Ba2Mg2P2O (I4/mmm)
functional: hybrid DFT (HSE06)
electron effective mass: 0.25 m₀

ordered Ti0.5Zr0.5S1.5Se0.5 (#8)
functional: rVV10
remark: doubtful: the gap is so narrow that the bands may be inverted
electron effective mass: 0.65 m₀

CsLiSe2Zn (#119)
functional: DFT-LDA
electron effective mass: 0.18 m₀

MgNOSc (#51)
functional: DFT (r2SCAN)
electron effective mass: 0.74 m₀

Mg2S2Se3TeZn4 (#5)
functional: MGGAC
electron effective mass: 0.23 m₀

H2LaO2Y (#115), 1 + 1 superlattice
functional: SG4
electron effective mass: 0.60 m₀

Y2In2AlN5 (R-3m)
functional: MGGAC
electron effective mass: 0.45 m₀

Ag2Cl6InTl (#148)
functional: EV93
electron effective mass: 0.68 m₀

CaSnTe2 (#123)
functional: DFT (PBEsol)
electron effective mass: 0.10 m₀

AlF6KTl2 (#225)
functional: DFT (r2SCAN)
electron effective mass: 0.51 m₀

ordered AlAs0.25P0.75 (#156)
functional: DFT (PBEsol)
electron effective mass: 0.33 m₀

ordered Al1.5In0.5S2Se (#8)
functional: DFT (r2SCAN)
electron effective mass: 0.36 m₀

Br2HIRb4 (#10)
functional: DFT (r2SCAN)
remark: doubtful
electron effective mass: 0.96 m₀

ordered Al0.5Ga0.5As0.75Sb0.25 (#38)
functional: hybrid DFT (HSE06)
electron effective mass: 0.12 m₀

KRhO2 (P-3m1)
functional: DFT (PBEsol)
electron effective mass: 1.03 m₀

ordered LiI0.25Cl0.25Br0.5 (#82)
functional: DFT (r2SCAN)
electron effective mass: 0.45 m₀